Computed values

PBEsol gives AgAuCaS4Si (#5) (remark: doubtful: the cell and its end members may not have kept one structure) an E_mix (ref. CaAu2SiS4 and CaAg2SiS4, both I222) of 7.587 meV atom⁻¹.
r2SCAN gives Ag3AuCa2S8Si2 (#3) (remark: doubtful: the cell and its end members may not have kept one structure) an E_mix (ref. CaAu2SiS4 and CaAg2SiS4, both I222) of 5.152 meV atom⁻¹.